When Pd₄AuIn (C2/m, No. 12) ((001)-plane biaxial strain: +1.6%) is calculated with GGA-PBEsol, the calculated band gap is 0.00 eV.